According to r²SCAN, Ir4Ta3LiSb4 (space group I-42m, tetragonal) has an energy above hull of 0.0 meV/atom, a cohesive energy of 6.00 eV/atom, a density of 12.64 g/cm³ and a formation energy with spin-orbit coupling of -0.646 eV/atom.